* Au2BaP4 (Fddd), (010) in-plane biaxial strain of -1%: DFT-HSE06 distance from Au to its farthest first-shell neighbor 2.359 Å, strain perpendicular to the (010) plane 1.247 %
* InAuNiPd (Pmmm), (001) in-plane biaxial strain of -3%: DFT-r2SCAN distance from Au to its farthest first-shell neighbor 2.876 Å, strain perpendicular to the (001) plane 3.400 %
* AuRb4I3 (Cmmm), under 2 GPa pressure: DFT-r2SCAN distance from Au to its farthest first-shell neighbor 3.421 Å, ΔV/V -12.28 %
* Au5Pt (Cmmm), (100) in-plane biaxial strain of -2.4%: DFT-r2SCAN distance from Au to its farthest first-shell neighbor 2.953 Å, strain perpendicular to the (100) plane 3.649 %
* Cu5Au3 (Cmmm), under 9 GPa pressure: DFT-r2SCAN distance from Au to its farthest first-shell neighbor 2.759 Å, ΔV/V -4.823 %
* InAg8Au2Sb (C2/m), under 5 GPa pressure: DFT-r2SCAN distance from Au to its farthest first-shell neighbor 2.984 Å, ΔV/V -4.355 %
* AuAsTe4 (C2/m), uniaxial [100] strain of +1.5%: DFT-PBEsol distance from Au to its farthest first-shell neighbor 2.844 Å, average strain perpendicular to the loading direction -0.582 %
* Au3Ag (Pmm2): DFT-r2SCAN distance from Au to its farthest first-shell neighbor 2.933 Å